Calculated properties

| crystal | space group | case | functional | remark | result |
|---|---|---|---|---|---|
| Ga4AlP4As | Imm2 | - | r2SCAN+SOC | - | heat of formation -0.55 eV atom⁻¹ |
| TiSi2C3 | P3m1 | - | B3PW91 | - | calculated energy band gap 2.37 eV |
| Sn2GeSi | P3m1 | - | DFT-LDA | without LO-TO splitting | maximum zone-center phonon frequency (no LO-TO splitting) 435 cm^-1 |
| LaIr | R-3m | - | DFT-LDA | - | electronic DOS in a window of about ±0.2 eV centered on the Fermi energy 0.898 states/eV per atom |
| MgCd4O5 | I-4 | -2.25% uniaxial strain parallel to [001] | MACE-MPA-0 (machine-learned potential) | - | frequency of the lowest Γ-point optical mode (negative values denote imaginary frequencies) 80.41 cm^-1 |
| MgNb2Ni3 | P4/mmm | biaxially strained by -0.8% in the (001) plane | hybrid DFT (HSE06) | - | frequency of the lowest Γ-point optical mode (negative values denote imaginary frequencies) 96.12 cm^-1 |
| Ta2ZnAl | I4/mmm | - | SCAN | doubtful | mean magnitude of the group velocity on the Fermi surface 5.475 10⁵ m/s |
| ScInGa2N4 | P3m1 | - | DFT (PBEsol) | - | heat of formation -0.65 eV atom⁻¹ |
| Ta7Mo | P4/mmm | - | PET-OMat-S (machine-learned potential) | - | mean atomic volume 17.9 A^3/atom |
| ZrSe | P4/nmm | cell parameters taken from ZrS | PET-OMat-S (machine-learned potential) | - | frequency of the lowest Γ-point optical mode (negative values denote imaginary frequencies) 70.49 cm^-1 |
| Cs2CdH4 | I4/mmm | - | TPSS | - | mean atomic volume 20.7 A^3/atom |
| InAl7N5P3 | Pm | - | HSEsol | - | effective mass of electrons 0.32 m_e |